{"formula": "Se for Si in plane 4 (site 2, with 2 Ge and 2 Si as neighbours) at a contact of amorphous Ti0.50(Si,Ge)0.50 on Si0.5Ge0.5, sample 13", "xc": "a tunnelling model on HSE06 + SOC", "log₁₀(ρ_c in Ω·cm²)": -9.43}